DFT results

Formula  Case  Method  Remark  Energy relative to the polar Pca21 phase [meV per formula unit]
tetragonal ZrO2 (P42/nmc) whose cation sites are 3.12% Al and 3.12% Gd and whose O sites are 1.56% vacant for charge compensation  cell and ions relaxed to zero stress, single Zr30AlGdO63 SQS cell  LDA  the same calculation in r2SCAN+rVV10 missed its lab check  -26.5
Ti-doped m-HfO2 (P21/c), 18.8 cat% Ti  cell and ions relaxed to zero stress, single Hf26Ti6O64 SQS cell  r2SCAN+rVV10  not checked against measurements  -59.0